Calculated properties

Task: estimate the r2SCAN+SOC result for the Pt-Sn compound PtSn2 (P21/c, #14) (remark: doubtful: it includes the strain energy of another functional's geometry).
Answer: formation energy per atom -0.4 eV/atom

Q: What does HSE06 give for ordered Hf0.5Ti0.5Pd2Al(11-20) (P-6m2, #187) (slab thickness = 8.4 Å)?
A: The D(E) averaged from about 0.2 eV below to about 0.2 eV above EF is 0.484 states/eV per atom.

Q: What does r2SCAN give for the (010) face of scandium rhodium cobalt germanide (Sc3RhCo2Ge3) (Amm2, #38) (slab thickness = 16.6 Å)?
A: The mean nearest-neighbour distance is 2.524 angstrom, the film thickness t from the outermost nuclear positions is 15.40 angstrom and the shortest nearest-neighbor distance is 2.358 angstrom.

Task: estimate the PBEsol result for a neutral Nb vacancy in niobium molybdenum nitride (NbMoN2) (P-6m2, #187) (36-atom cell, chemical potentials of the pure elements).
Answer: formation energy E_f 1.4 eV

Task: estimate the PBEsol result for scandium indium selenide (Sc2InSe) (R-3m, #166).
Answer: calculated band gap 0.0 eV

Task: estimate the LDA result for an Al-on-Si substitution in a sheet of SiP (silicon phosphide) (1/32 substitution).
Answer: calculated widest DOS gap near the Fermi level EF 1.041 eV and calculated energy gap between occupied and unoccupied states 0.000 eV

Q: What does r2SCAN+SOC give for NaZr2AsTe2 (R-3m, #166)?
A: The D(E) averaged from about 0.4 eV below to about 0.4 eV above EF is 0.297 states/eV per atom.

Q: What does SevenNet-0 (machine-learned potential) give for the (010) surface of Cs4IrO4 (C2/m) (6.7 Å film)?
A: The specific surface energy is 0.2 J/m^2.

Task: estimate the MACE-MPA-0 (machine-learned potential) result for the Nb-Co-Ir compound Nb2CoIr (Pmn21, #31) (remark: doubtful: it relaxed to a cell whose proportions differ from the given one's by over 8%).
Answer: modulus of rigidity (Hill average) 54.90 GPa, Hill-averaged Young's modulus 151.7 GPa, highest zone-center phonon frequency of the computed cell 198.2 cm-1, NbCo–NbIr mixing energy (Pnma endmembers as reference) 10.52 meV atom⁻¹, Poisson's ratio (Hill) 0.382 and longitudinal wave velocity of the polycrystalline aggregate 4.994 km s⁻¹

Task: estimate the PBEsol result for a (110) film of FeCo5Al4 (about 8 Å thick).
Answer: E_vac − EF 5.0 eV

Q: What does PET-OMat-S (machine-learned potential) give for the (100) surface of Ru2Ir3Co2 (C2/m) (4.3 Å film)?
A: The specific surface energy is 2.4 J/m^2.

Task: estimate the PBEsol result for the (110) face of Pt-Au-Ag compound PtAu4Ag (Cmc21, #36) (slab thickness = 8.4 Å) (remark: doubtful).
Answer: D(E) averaged from about 0.2 eV below to about 0.2 eV above EF 0.455 states/eV per atom

Q: What does r2SCAN-L give for Cs2RbAsF6(110) (Fm-3m, #225) (slab thickness = 10.0 Å) (remark: doubtful: it includes the strain energy of another functional's geometry)?
A: The specific surface energy is 0.3 J/m^2.

Task: estimate the MS0 result for neutral H at an interstitial site in tantalum molybdenum sulfide (TaMoS4) (R3m, #160) (calculated in a cell of 24 atoms).
Answer: D(E) averaged from about 0.4 eV below to about 0.4 eV above EF 0.235 states/eV per atom

Task: estimate the r2SCAN+SOC result for Ga7Al7O13F (R3).
Answer: D(E) averaged from about 0.4 eV below to about 0.4 eV above EF 0.096 states/eV per atom

Q: What does SevenNet-0 (machine-learned potential) give for cesium bismuth fluoride (CsBi2F7) (Cmmm, #65)?
A: The frequency of the lowest Γ-point optical mode (negative values denote imaginary frequencies) is 41.03 cm-1.